Computed values

orthorhombic Y4BeS2 (#63) by r2SCAN → density 4.32 g/cm³, energy above competing phases 51 meV/atom, cohesive energy 5.03 eV/atom, states at Fermi level 0.58 per eV per atom
rhombohedral K3Pt6AuB2 (#166) by r2SCAN → density 11.83 g/cm³, energy above competing phases -23 meV/atom, cohesive energy 4.75 eV/atom, states at Fermi level 0.29 per eV per atom